| Compound | Symmetry | Functional | Result |
|---|---|---|---|
| Zr10Sn3Si3 | P-62m | r2SCAN | cell volume per atom 21.1 Å³/atom |
| KCoS2 | P4/nmm | PBE | maximum atomic magnetic moment μ_max 1.82 μB; spontaneous magnetization 0.00 T; magnitude of the spin polarization at the Fermi level 0.0 %; energy gain of the FM state over the most stable alternative spin configuration -168 meV per magnetic atom |
| Ta2AlC MAX phase | P6_3/mmc | r2SCAN | net magnetization 0.00 Bohr magnetons per atom |
| tetragonal NdRhIn5 | P4/mmm | r2SCAN | cell volume per atom 23.4 Å³/atom |
| Si(O)(O)–O–Si dimer capped with H3C on the left and H on the right (−1.5% strain) | - | PBE | strain and steric energy penalty 0.56 eV per dimer; IE 4.19 eV |
| crystal of ZnTe grown at anion share 1 and a temperature of 1000 °C, with lithium doping of 10^20.3 per cm³ | - | Our DFT code (r2SCAN) | common logarithm of the number of holes per cubic centimeter 20.27; log10 of the solid solubility limit in atoms/cm³ 20.75; dopant chemical potential relative to saturation -0.159 eV |
| hexagonal LaIr3Al2 | P6/mmm | r2SCAN | ρ 12.14 g/cm^3; energy relative to competing phases 40 meV/atom; cohesive energy 6.33 eV/atom; Fermi-level density of states 0.58 per eV per atom |
| HO–Si–CH2–Si–CN dimers at −1% strain | - | VASP (PBE, half hole) | shift of the nitrogen 1s core level -0.69 eV; ΔBE(Si 2p, left atom) 0.80 eV; Si 2p binding energy shift of the right atom 0.97 eV |